With r2SCAN, we obtain for YS2 [Pnma] a hole effective mass along the a axis of 0.22 m_e, a m*_h,∥c of 0.67 m_e and a hole effective mass along the b axis of 17 m_e.